Calculated properties

compound	symmetry	system	theory	remark	result	measured
trigonal GST-147	-	-	r2SCAN+rVV10	-	ρ_calc 6.35 g/cc; formation energy with respect to competing phases 2 meV per atom; cohesive energy 2.85 eV per atom	density 6.503 g/cm³ (trigonal, calculated from lattice parameters)
perovskite calcium iridate(121) surface	-	-	r2SCAN meta-GGA	-	surface energy γ 1.53 J m⁻²	-
PbTi2O5 (lead titanium oxide)	Pmmn, orthorhombic	Vac_Ti (q = 0) defect	r2SCAN+rVV10	-	total magnetic moment change ΔM upon vacancy formation 2 μB	-
Ti8CN7	Fm-3m, cubic	no spin	r2SCAN meta-GGA	-	ΔEf -1.84 eV per atom	-
ordered CdSe0.5S0.5	P3m1, trigonal	-	derived from a search for surface states (r2SCAN+rVV10)	may differ on a face or cut of like energy	surface-to-bulk band gap ratio (semilocal DFT) 89 %	-
W	Pm-3n	(310) surface	r2SCAN meta-GGA	-	work function Φ 4.50 eV	W (Im-3m): work function 4.5 eV ((310) face, cold field emitter)
Ti-Bi compound TiBi	P4/nmm, tetragonal	-	r2SCAN+rVV10	-	average energy of a set of vacancies 1.66 eV	-
ordered Ta0.5Nb0.5C(10-14) surface	R-3m, rhombohedral	-	RPBE	on (10−14), N next to Ta, H to C	DFT-RPBE energy of side-by-side NH3 dissociation products 0.40 eV	-
Zn2HfO4 (zinc hafnium oxide)	C2/m, monoclinic	-	DD-r2SCANH with spin-orbit coupling	-	energy by which the lowest direct gap exceeds the band gap with the DD-r2SCANH functional 0.00 eV	-
Ba24Sn7OsO40	I-4	no spin	r2SCAN meta-GGA	-	ΔEf -2.50 eV per atom	-
Ca2CuGa	P21/m	-	DFT (PBEsol)	-	volume per atom 24.4 A^3/atom	-
tungsten pentoxide (W2O5)	Cmmm, orthorhombic	-	r2SCAN meta-GGA	-	highest magnetic moment on any atom 0.18 μB; saturation magnetization 0.00 T; unsigned degree of spin polarisation at EF 0.00 %; energy change from FM to the most stable non-FM ordering -16 meV per magnetic atom	-
Ca2Pd2Ge (calcium palladium germanide)	Fdd2, orthorhombic	(111) face	r2SCAN meta-GGA	-	O adsorption energy (r2SCAN) -2.06 eV; adsorption energy of CO calculated with the r²SCAN functional -1.90 eV; ΔE(O*) − ΔE(CO*) computed with r2SCAN -0.16 eV	-
thallium metaphosphate (TlPO3)	P-421c, tetragonal	-	a search for surface states (r2SCAN)	-	theoretical Eg(surface, semilocal) 3.83 eV	-
K2UO4	I4/mmm	-	r2SCAN meta-GGA	-	net magnetic moment μ 0.00 μB/atom	-
Ho3Tl	Pm-3m	(111) surface	r2SCAN meta-GGA	-	work function Φ 3.57 eV	-